{"formula": "monoclinic zirconium(IV) oxide", "case": "Al_Zr-H_i, charge +1, spin 1/2, about C1 symmetry, nucleus: H with 1 O at 0.97 Å, part of the defect, 3.08 Å from the atom with the most spin", "xc": "HSE06", "remark": "a lower, rearranged state exists", "eigenvalue of A(¹H) closest to zero [MHz]": -1.65, "middle principal ¹H HFC value by magnitude [MHz]": 3.67, "strongest principal component of the ¹H hyperfine interaction [MHz]": -4.29}
{"formula": "HfO2", "sg": "Pca21", "case": "F on O's site next to interstitial H, charge -1, spin 1/2, on the O site with 3 Hf at a mean 2.10 Å, about C1 symmetry, nucleus: H with 3 Hf at 1.98 to 2.19 Å, 1 F at 2.09 Å and 1 O at 2.22 Å, part of the defect, 1.98 Å from the atom with the most spin", "xc": "HSE06", "remark": "this charge is never the stable one; the electron may be partly the host's own", "eigenvalue of A(¹H) closest to zero [MHz]": -9.00, "middle principal ¹H HFC value by magnitude [MHz]": -23.1, "strongest principal component of the ¹H hyperfine interaction [MHz]": -30.2}